r²SCAN on HSE06 geometries gives the Mnᵢ-Au(Si) complex in diamond cubic Si (charge -1, spin 5/2, about C3v symmetry, nucleus: Au with 4 Si at 2.33 to 2.43 Å and 1 Mn at 2.52 Å, part of the defect, 2.52 Å from the atom with the most spin) (remark: transition-metal guests' couplings missed their lab check; sensitive to the k-mesh) an isotropic HFCC of gold-197 of 2.00 MHz and a ¹⁹⁷Au anisotropic hyperfine coupling b (A∥ = a + 2b) of -0.96 MHz.